First-principles data

At the r2SCAN on HSE06 geometries level, F on O's site next to La on Hf's site in HfSiO4 (space group I41/amd) (charge -1, spin 1/2, about Cs symmetry, nucleus: F with 1 Si at 1.85 Å, 1 Hf at 2.37 Å and 1 La at 2.42 Å, part of the defect, 1.85 Å from the atom with the most spin) (remark: this charge is never the stable one; in a test radical the isotropic part was over 25% off the all-electron value) shows a Fermi contact hyperfine constant for ¹⁹F of -6.35 MHz and a ¹⁹F axial hyperfine parameter (A∥ − a_iso)/2 of 1.48 MHz.